Calculated properties

We ran r²SCAN on a Zn atom (bonded to 4 O; 2.76 Å from the defect) at interstitial H (charge +1; as a hydroxyl; nearest metals Zn at 2.3 Å, In at 2.5 Å, Zn at 2.6 Å, Ga at 2.6 Å and Zn at 2.8 Å) in amorphous InGaZnO4 (remark: such values missed their lab check; a learned potential made the glass; the sign means little, as η is near 1) and found that its ⁶⁷Zn quadrupolar coupling constant C_Q is -18.4 MHz and its quadrupolar asymmetry parameter ηQ is 0.99.